At the r²SCAN level, a neutral $\mathrm{Vac_{Ge}}$ center (site 2 of 2) in C3 Ge1 Si4 in Pm, No. 6 (32-atom supercell) shows a density of states within about 0.4 eV of the Fermi energy of 0.104 states/eV per atom.
At the r²SCAN+SOC level, a $\mathrm{Sb_{Si}}$ center (site 1 of 3) in magnesium silicide Mg$_9$Si$_5$ in P6$_3$/m, No. 176 (1 out of 10) shows a density of states within about 0.4 eV of the Fermi energy of 0.154 states/eV per atom.
At the r²SCAN level, a $\mathrm{Zr_{Sc}}$ center (site 3 of 3) in Sc$_5$Pt$_4$Sn intermetallic in P4/mmm, No. 123 (1 out of 20) shows a density of states within about 0.4 eV of the Fermi energy of 0.631 states/eV per atom.
According to optB88-vdW, a $\mathrm{Cd_{Al}}$ center (site 2 of 2) in Ti$_{12}$NiAl$_3$ intermetallic in P4/mmm, No. 123 (1 out of 6) has a density of states within about 0.4 eV of the Fermi energy of 1.297 states/eV per atom.
According to r²SCAN+SOC, Rh$_3$Ga$_2$Al$_2$ intermetallic in R$\bar{3}$m, No. 166 has a density of states within about 0.4 eV of the Fermi energy of 0.395 states/eV per atom.
At the r²SCAN level, CaLa$_3$Rh$_4$Sn$_8$ intermetallic in Cm, No. 8 shows a density of states within about 0.4 eV of the Fermi energy of 0.401 states/eV per atom and an excess enthalpy over a mechanical mixture of Cmcm CaRhSn$_2$ and Cmcm LaRhSn$_2$ of 0.486 meV/atom.
According to HSE, Ti$_6$CuAlGa intermetallic in P$\bar{6}$, No. 174 has a density of states within about 0.4 eV of the Fermi energy of 0.716 states/eV per atom, a VRH shear modulus G of 74.30 GPa, a VRH-averaged elastic modulus E of 188.3 GPa, a highest phonon frequency at q = 0 for the cell used in the calculation of 377.9 1/cm, a VRH Poisson's ratio of 0.268 and a polycrystalline longitudinal sound velocity of 6.756 km s⁻¹.
At the GGA-PBEsol level, a neutral $\mathrm{H_{i}}$ center in ordered Ba$_{0.5}$Sr$_{0.5}$Mg$_2$ in F$\bar{4}$3m, No. 216 (24-atom supercell) shows a density of states within about 0.4 eV of the Fermi energy of 0.756 states/eV per atom.
According to AM05, Ni substituting for Co in V6RhCo in Pm-3 (1 in 4) has a density of states within about 0.4 eV of the Fermi energy of 1.053 states/eV per atom.
At the r²SCAN-L level, V$_{10}$Mo intermetallic in C2/m, No. 12 shows a density of states within about 0.4 eV of the Fermi energy of 1.514 states/eV per atom.
At the r²SCAN level, a $\mathrm{Gd_{Ti}}$ center in C54 titanium disilicide in Fddd, No. 70 (1 out of 12) shows a density of states within about 0.4 eV of the Fermi energy of 0.381 states/eV per atom, a spin polarization ratio near the Fermi energy of -2.38 %, a total spin magnetic moment of the cell of 7.295 μB and a maximum atom-resolved spin moment of 7.015 μB.
According to mBEEF, C substituting for N (site 1 of 3) in Al5BN3As3 in P3m1 (1 in 12) has a density of states within about 0.4 eV of the Fermi energy of 0.066 states/eV per atom.
At the sX-LDA level, a $\mathrm{Na_{Sr}}$ center in I1 P1 Sr1 Zr1 in R3m, No. 160 (1 out of 7) (remark: doubtful: the average over energy may be far from the value at the Fermi level itself, and can even change the other way) shows a density of states within about 0.4 eV of the Fermi energy of 0.446 states/eV per atom.
At the HSE level, a $\mathrm{Er_{Gd}}$ center in Th3P4-type Gd$_3$S$_4$ (16.7% Er doping) shows a density of states within about 0.4 eV of the Fermi energy of 0.225 states/eV per atom, a spin polarization ratio near the Fermi energy of 38.68 %, a total spin magnetic moment of the cell of 38 μB and a maximum atom-resolved spin moment of 7.136 μB.
At the mBEEF level, a $\mathrm{In_{Ti}}$ center in L12 TiIr$_3$ in Pm$\bar{3}$m, No. 221 (1 out of 8) shows a density of states within about 0.4 eV of the Fermi energy of 0.717 states/eV per atom.
At the HSE level, a neutral $\mathrm{Mo_{Nb}}$ center in NbW$_2$Mo$_5$ intermetallic in I4/mmm, No. 139 (32-atom supercell) shows a density of states within about 0.4 eV of the Fermi energy of 0.388 states/eV per atom.
According to vdW-DF2, S6 Se2 Sn3 Ta1 in Pm, No. 6 has a density of states within about 0.4 eV of the Fermi energy of 0.182 states/eV per atom.
At the HSE level, RuPt$_2$CuAl$_8$ intermetallic in P422, No. 89 shows a density of states within about 0.4 eV of the Fermi energy of 0.344 states/eV per atom.
At the r²SCAN+SOC level, In substituting for Pd (site 3 of 3) in Pd5Sn in C2/m (1 in 30) shows a density of states within about 0.4 eV of the Fermi energy of 0.582 states/eV per atom.
According to GGA-PBEsol, a neutral Li interstitial in MgCuSb in Cmc21 (24-atom cell) has a density of states within about 0.4 eV of the Fermi energy of 0.211 states/eV per atom.
At the DFT-LDA level, a neutral $\mathrm{W_{Mo}}$ center (next to 8 Mo) in WMo$_8$ intermetallic in I4/mmm, No. 139 (27-atom supercell) shows a density of states within about 0.4 eV of the Fermi energy of 0.643 states/eV per atom.
At the r²SCAN+D3(BJ)-ATM level, Zn substituting for Pd (11-fold site) in VPd5As in P4/mmm (1 in 20) shows a density of states within about 0.4 eV of the Fermi energy of 0.541 states/eV per atom, a spin polarization ratio near the Fermi energy of 49.46 %, a total spin magnetic moment of the cell of 9.363 μB and a maximum atom-resolved spin moment of 2.173 μB.
According to r²SCAN, Ba$_2$AgIn$_3$Sn$_4$ intermetallic in C222, No. 21 has a density of states within about 0.4 eV of the Fermi energy of 0.317 states/eV per atom.
According to DFT-LDA, a neutral $\mathrm{Vac_{P}}$ center in chromium aluminum phosphide Cr$_6$AlP in Pm$\bar{3}$, No. 200 (32-atom supercell) has a density of states within about 0.4 eV of the Fermi energy of 0.703 states/eV per atom.
At the HSE level, ordered Ta$_{0.5}$Nb$_{0.5}$Zn$_3$ in P4/mmm, No. 123 shows a density of states within about 0.4 eV of the Fermi energy of 0.280 states/eV per atom.
At the optPBE-vdW level, a neutral $\mathrm{Vac_{Ti}}$ center (site 2 of 3) in C4 Si1 Ta4 Ti3 in P3m1, No. 156 (48-atom supercell) shows a density of states within about 0.4 eV of the Fermi energy of 0.490 states/eV per atom.
At the r²SCAN+SOC level, a $\mathrm{Zr_{W}}$ center in W$_3$Ru intermetallic in Pm$\bar{3}$n, No. 223 (1 out of 24) shows a density of states within about 0.4 eV of the Fermi energy of 0.882 states/eV per atom.
According to rev-vdW-DF2, the cobalt tantalum selenide CoTa$_2$Se$_6$ in C2/m, No. 12 has a density of states within about 0.4 eV of the Fermi energy of 0.656 states/eV per atom.
According to r²SCAN, a neutral $\mathrm{Sn_{Cu}}$ center in AuCuIn$_2$Sn$_4$ intermetallic in P3m1, No. 156 (32-atom supercell) has a density of states within about 0.4 eV of the Fermi energy of 0.394 states/eV per atom.
At the r²SCAN level, Mo substituting for Pd in MoSi2-type Ti2Pd in I4/mmm (1 in 9) shows a density of states within about 0.4 eV of the Fermi energy of 0.737 states/eV per atom.
At the HISS level, a $\mathrm{Co_{Ir}}$ center in Sr$_2$CaIr intermetallic in Pnma, No. 62 (1 out of 8) shows a density of states within about 0.4 eV of the Fermi energy of 0.453 states/eV per atom.
According to r²SCAN+SOC, a neutral $\mathrm{Zn_{Bi}}$ center in CuZnBi intermetallic in F$\bar{4}$3m, No. 216 (24-atom supercell) has a density of states within about 0.4 eV of the Fermi energy of 0.302 states/eV per atom.